Computed values

We ran HSE06 on Tm2O2Se in P-3m1, trigonal (remark: 4f levels left out) and found that its computed E_gap is 3.09 eV.
When PtSc6Se3S2 in C2/m is calculated with HSE06, the computed E_gap is 0.00 eV.
We ran HSE06 on C13H13BrN2O5 in P21, monoclinic and found that its computed E_gap is 3.35 eV.
We ran r2SCAN on Sc2PTe in R3m, rhombohedral and found that its computed E_gap is 0.00 eV.